Calculated properties

monoclinic HfO2 in P21/c, Ba on Hf's site, net spin 1 μB at charge -1 and 0 μB at charge -2; r2SCAN meta-GGA (remark: one charge is never the lowest (negative U); such energies were too low in their lab check); classical (Franck-Condon) emission energy for radiative electron capture at charge -1 2.27 eV; vertical photoionization energy for electron emission from charge state -2 4.49 eV
β-Ga2O3 in C2/m, vacancy of O next to interstitial H, on the O site with 3 Ga neighbours at a mean 1.91 Å, net spin 1 μB at charge +2 and 0 μB at charge +1, in a metastable form at charge +1; DD-r2SCAN (remark: one charge is never the lowest (negative U); the pair isn't bound at some charges; such values missed their lab check); classical (Franck-Condon) emission energy for radiative electron capture at charge +2 1.22 eV; vertical photoionization energy for electron emission from charge state +1 3.92 eV
α-germanium, substitutional Ag impurity (Ag_Ge), overall spin moment 1 μB when the defect charge is 0, 2 μB when it is -1; DD-r2SCAN (remark: the spin is unsure; such values missed their lab check); classical (Franck-Condon) emission energy for radiative electron capture at charge 0 0.41 eV; vertical photoionization energy for electron emission from charge state -1 0.51 eV; E_em for hole capture at q = -1 (vertical, if radiative) 0.20 eV; vertical valence-band-to-defect transition energy, initial charge 0 0.29 eV
quartz (silica) in P3₂21, no. 154, Y at the Si position (Y_Si), overall spin moment 1 μB when the defect charge is 0, 0 μB when it is -1; HISS (remark: it has rearranged away from the named sites; such values missed their lab check); classical (Franck-Condon) emission energy for radiative electron capture at charge 0 3.70 eV; vertical photoionization energy for electron emission from charge state -1 8.22 eV; E_em for hole capture at q = -1 (vertical, if radiative) 0.76 eV; vertical valence-band-to-defect transition energy, initial charge 0 5.27 eV
diamond cubic silicon in Fd-3m, no. 227, Bi-vacancy complex (V_Si–Bi_Si), overall spin moment 1 μB when the defect charge is 0, 2 μB when it is -1; HSE06 hybrid DFT (remark: the spin is unsure; may be a broken-symmetry spin state; such energies were too low in their lab check); classical (Franck-Condon) emission energy for radiative electron capture at charge 0 0.28 eV; vertical photoionization energy for electron emission from charge state -1 0.49 eV; E_em for hole capture at q = -1 (vertical, if radiative) 0.65 eV; vertical valence-band-to-defect transition energy, initial charge 0 0.85 eV
monoclinic zirconia in P2₁/c, no. 14, Si at the Zr position (Si_Zr), total magnetic moment 0 μB for q = 0 and 1 μB for q = -1, metastable configuration at q = -1; HSE06 hybrid DFT (remark: the host also self-traps holes; such energies were too low in their lab check); E_em for hole capture at q = -1 (vertical, if radiative) 4.28 eV
beta-silicon carbide, Ni at the Si position (Ni_Si), overall spin moment 2 μB when the defect charge is 0, 3 μB when it is -1; HSE06 hybrid DFT (remark: such energies were too low in their lab check); classical (Franck-Condon) emission energy for radiative electron capture at charge 0 1.02 eV; vertical photoionization energy for electron emission from charge state -1 1.56 eV; E_em for hole capture at q = -1 (vertical, if radiative) 0.67 eV; vertical valence-band-to-defect transition energy, initial charge 0 1.20 eV
β-silicon nitride, O at an interstitial site (Oᵢ), total magnetic moment 1 μB for q = +1 and 0 μB for q = 0, metastable configuration at q = 0; HISS (remark: such values missed their lab check); classical (Franck-Condon) emission energy for radiative electron capture at charge +1 4.18 eV; vertical photoionization energy for electron emission from charge state 0 6.53 eV; E_em for hole capture at q = 0 (vertical, if radiative) 0.10 eV; vertical valence-band-to-defect transition energy, initial charge +1 2.45 eV
alpha-alumina in R-3c, no. 167, Rh at the Al position (Rh_Al), overall spin moment 1 μB when the defect charge is -1, 2 μB when it is -2; HSE06 hybrid DFT (remark: such energies were too low in their lab check); classical (Franck-Condon) emission energy for radiative electron capture at charge -1 0.28 eV; vertical photoionization energy for electron emission from charge state -2 3.55 eV; E_em for hole capture at q = -2 (vertical, if radiative) 4.56 eV; vertical valence-band-to-defect transition energy, initial charge -1 7.84 eV
IGZO in P2/m, no. 10, S at the O position (S_O), cation-ordered structure, O site coordinated by 1 Ga + 3 In, average distance 2.15 Å, total magnetic moment 1 μB for q = +1 and 0 μB for q = 0, metastable configuration for q = +1; HSE06 hybrid DFT (remark: one charge is never the lowest (negative U); such energies were too low in their lab check); classical (Franck-Condon) emission energy for radiative electron capture at charge +1 1.50 eV; vertical valence-band-to-defect transition energy, initial charge +1 1.52 eV
wurtzite AlN in P63mc, Y on Al's site next to a vacancy of Al, net spin 2 μB at charge +1 and 3 μB at charge 0, in a metastable form at charge 0; DD-r2SCAN (remark: the same atoms are lower as another defect; a lower electronic state was found; such values missed their lab check); classical (Franck-Condon) emission energy for radiative electron capture at charge +1 1.61 eV; vertical photoionization energy for electron emission from charge state 0 4.14 eV; E_em for hole capture at q = 0 (vertical, if radiative) 2.51 eV; vertical valence-band-to-defect transition energy, initial charge +1 5.04 eV
zinc-blende SiGe in F-43m, Sb on Si's site next to a vacancy of Ge, an ordered alloy, net spin 1 μB at charge 0 and 0 μB at charge -1; r2SCAN meta-GGA (remark: the same atoms are lower as another defect; may be a broken-symmetry spin state; it has rearranged away from the named sites; a lower electronic state was found; such energies were too low in their lab check); classical (Franck-Condon) emission energy for radiative electron capture at charge 0 0.27 eV; vertical valence-band-to-defect transition energy, initial charge 0 0.50 eV
wurtzite gallium nitride, O at an interstitial site (Oᵢ), overall spin moment 1 μB when the defect charge is +1, 0 μB when it is 0; HSE06 hybrid DFT (remark: the same atoms are lower as another defect; such energies were too low in their lab check); classical (Franck-Condon) emission energy for radiative electron capture at charge +1 1.11 eV; vertical valence-band-to-defect transition energy, initial charge +1 2.11 eV
cubic diamond (carbon), substitutional Ni impurity (Ni_C), overall spin moment 1 μB when the defect charge is +1, 2 μB when it is 0; HSE06 hybrid DFT (remark: the spin is unsure; such energies were too low in their lab check); classical (Franck-Condon) emission energy for radiative electron capture at charge +1 3.70 eV; vertical photoionization energy for electron emission from charge state 0 4.12 eV; E_em for hole capture at q = 0 (vertical, if radiative) 1.18 eV; vertical valence-band-to-defect transition energy, initial charge +1 1.60 eV